regular-density glassy SiO2 (structure created by bond switching), one NH3 molecule, diffusion bottleneck of a single cell, in an Si7O7 ring, centered 1.94 Å from the closest atom of the guest-free glass, closest contact d(H–O) = 1.79 Å by r2SCAN on r2SCAN+rVV10 geometries (remark: not checked against measurements; the glass is a bond-switching model) -> energy barrier for permeation from the gas phase to the highest saddle point on the most favourable path through the glass 0.53 eV, diffusion barrier (highest point on the lowest-barrier path through the glass, relative to the lowest-energy site) 1.10 eV
p-OSG (SiCOH) with 2 CH3 per 3 Si (cell composition Si27C18O45H54), one Xe atom by PBE0-D3(BJ) on r2SCAN+rVV10 geometries (remark: not checked against measurements; the glass is a bond-switching model; in some cells the gas only turns or shifts at the saddle, or one of the path's saddles is unconfirmed, so the barrier may be too low, or the top is approximate, as no saddle converged) -> energy barrier for permeation from the gas phase to the highest saddle point on the most favourable path through the glass, median across 5 simulation cells -0.13 eV, median diffusion activation energy E_D (5 cells, maximum along the most favourable pathway through the glass, measured from the most stable site) 0.21 eV
hydrogenated amorphous SiCN with 21 atomic percent hydrogen (simulated as Si46N32C26H28), one CH4 molecule, bottleneck of one supercell, Si7C5N2 ring, centered 1.33 Å from the nearest atom of the pristine host, shortest guest–host distance 1.50 Å for H···H by PBE0-D3(BJ) on r2SCAN+rVV10 geometries (remark: not checked against measurements; the glass is a bond-switching model; bonds of the glass change; for the intact gas, which may also react with the glass) -> energy barrier for permeation from the gas phase to the highest saddle point on the most favourable path through the glass 4.60 eV, diffusion barrier (highest point on the lowest-barrier path through the glass, relative to the lowest-energy site) 5.04 eV
phosphorus-doped oxide (PSG) with 1 P per 8 Si (Si32P4O74 cell), one triplet O2 molecule, bottleneck of a single cell, ring of 9 Si + 1 P + 10 O, center 1.44 Å from nearest unperturbed host atom, min. contact O–O 2.55 Å by PBE0-D3(BJ) on r2SCAN+rVV10 geometries (remark: not checked against measurements; the glass is a bond-switching model; the search can miss sites where the gas takes an electron or reacts) -> energy barrier for permeation from the gas phase to the highest saddle point on the most favourable path through the glass 0.94 eV, diffusion barrier (highest point on the lowest-barrier path through the glass, relative to the lowest-energy site) 1.21 eV
amorphous SiO2 containing one OH for every six silicon atoms (simulated as Si36O75H6), one Ne atom by PBE0-D3(BJ) on r2SCAN+rVV10 geometries (remark: not checked against measurements; the glass is a bond-switching model; in some cells the top is approximate, as no saddle converged) -> energy barrier for permeation from the gas phase to the highest saddle point on the most favourable path through the glass, median across 5 simulation cells 0.44 eV, median diffusion activation energy E_D (5 cells, maximum along the most favourable pathway through the glass, measured from the most stable site) 0.53 eV
amorphous SiOCN with 11% H (modelled as Si40O40N18C10H14), one Ne atom, at one cell's bottleneck, in a ring of 9 Si, 1 C, 3 N and 5 O atoms, centred 2.07 Å from the nearest atom of the undisturbed glass, closest contact Ne to H 2.28 Å by r2SCAN+rVV10 (remark: not checked against measurements; the glass is a bond-switching model) -> energy barrier for permeation from the gas phase to the highest saddle point on the most favourable path through the glass 0.35 eV, diffusion barrier (highest point on the lowest-barrier path through the glass, relative to the lowest-energy site) 0.50 eV, change in the permeation barrier due to zero-point motion 0.02 eV
amorphous HfO2, one He atom, at one cell's bottleneck, in a ring of 4 Hf and 4 O atoms, centred 1.89 Å from the nearest atom of the undisturbed glass, closest contact He to O 2.09 Å by rev-vdW-DF2 on r2SCAN+rVV10 geometries (remark: not checked against measurements; a learned potential made the glass; the top is approximate, as no saddle converged) -> energy barrier for permeation from the gas phase to the highest saddle point on the most favourable path through the glass 1.58 eV, diffusion barrier (highest point on the lowest-barrier path through the glass, relative to the lowest-energy site) 1.48 eV
amorphous SiOC (9 at.% C, no H, modeled as Si42C10O64), one He atom, diffusion bottleneck of a single cell, in an Si9O9 ring, centered 2.43 Å from the closest atom of the guest-free glass, closest contact d(He–O) = 2.46 Å by rev-vdW-DF2 on r2SCAN+rVV10 geometries (remark: not checked against measurements; the glass is a bond-switching model) -> energy barrier for permeation from the gas phase to the highest saddle point on the most favourable path through the glass 0.08 eV, diffusion barrier (highest point on the lowest-barrier path through the glass, relative to the lowest-energy site) 0.14 eV
methyl-terminated OSG (SiCOH) with Me/Si ≈ 0.33 (Si30C10O55H30 cell), one NH3 molecule by r2SCAN on r2SCAN+rVV10 geometries (remark: not checked against measurements; the glass is a bond-switching model; in some cells what the saddle joins is unconfirmed, or a lower path may be missing, or the top is approximate, as no saddle converged) -> energy barrier for permeation from the gas phase to the highest saddle point on the most favourable path through the glass, median across 5 simulation cells 0.46 eV, median diffusion activation energy E_D (5 cells, maximum along the most favourable pathway through the glass, measured from the most stable site) 0.77 eV